Calculated properties

[r2SCAN meta-GGA] Pt3V on an a-HfO2 substrate (remark: a learned potential made the glass; this method failed a lab check: effective work function on HfO₂): effective work function = 4.73 eV